According to DFT-HSE06, Rh2HfLa [P4/mmm] has an elastic Debye temperature of 195.3 K.
At the DFT-HSE06 level, RhAgK2H6 [P-3m1] (with the lattice vectors of Rb2AgRhH6) shows a computed smallest direct gap of 3.284 eV.
According to WC, W4Ta [I4/m] has a density of states within about 0.2 eV of the Fermi level of 0.376 states/eV per atom.
According to DFT-r2SCAN, Al3Rh [Pmmn] has a density of 5.346 g/cm³, a mean distance to the nearest neighbour of 2.625 Å, a lattice constant a of 4.535 Å, a lattice constant b of 5.318 Å, a lattice constant c of 4.736 Å and a shortest distance from Rh to another atom of 2.630 Å.
According to GLLB-SC, AlN [P4_2/mnm] (+1% isotropic strain within the (110) plane) has a computed band gap of 6.02 eV. In the lab, unstrained AlN (adamantine, P63mc) shows a band gap of 6.2 eV (300 K).
According to DFT-r2SCAN, Mg2PdY3 [P4/mmm] has a density of 4.602 g/cm³, a mean distance to the nearest neighbour of 3.161 Å, a lattice constant a of 3.643 Å, a lattice constant c of 11.46 Å and a mean distance from the Mg site to its 14 nearest neighbours of 3.472 Å.
According to LDA+U, VSbO5 [C2/c] has a mean electron mass of 1.65 m_e.
At the DFT-HSE06 level, CuCs5SbAs [R3m] shows a lowest optical phonon at the zone centre (negative if imaginary) of 27.92 cm⁻¹.
According to DFT-HSE06, TaFeO4 [I-4m2] has a largest spin moment on one atom of 4.130 μB. As measured, TaFeO4 (P42/mnm) has an ordered moment of 2.96 μB (for Fe, 77 K).
According to EAM (force field), Ag2Ti [P6/mmm] has a shear modulus (Hill average) of 31.45 GPa, a Young's modulus (Hill average) of 86.54 GPa, an elastic constant C11 of 174.0 GPa, an elastic constant C12 of 101.0 GPa, an elastic constant C13 of 66.48 GPa and an elastic constant C33 of 230.5 GPa.
According to BEEF-vdW, hexagonal TaB2 (+2.4% isotropic strain within the (10-10) plane) (remark: doubtful; without LO-TO splitting) has a top optical phonon of 803 cm-1.
At the DFT-r2SCAN level, zinc-blende BeTe (+2.25% [110]/[001] shear strain) shows an energy relative to the unstrained cell of 1.866 meV/atom and a shear stress of 1.169 GPa.